Simulation summary

With r2SCAN+U+rVV10, we obtain for KTl2MnCl6 (P-1) an average partial charge on potassium by Bader partitioning of 0.86 e, an average partial charge on thallium by Bader partitioning of 0.77 e, an average partial charge on manganese by Bader partitioning of 1.62 e and an average partial charge on chlorine by Bader partitioning of -0.67 e.
With r²SCAN, we obtain for Sr3Mn2Cu2As4 (P-3m1) an average spin moment m_s per Mn site including the moments it induces of 4.68 μ_B.
Calculations on Ca2Ag5F12 (P-1) with r²SCAN yield a bulk modulus K of 40 GPa.
With r²SCAN, we obtain for SrMgPt2Ga (I-4m2) a volume per atom of 21 Å³ per atom.